Computed values

When Sn2Si3C4Ge [R3m] (at 6 GPa) is calculated with MS-PBEl, the density of states within about 0.2 eV of the Fermi energy is 0.104 states/eV per atom.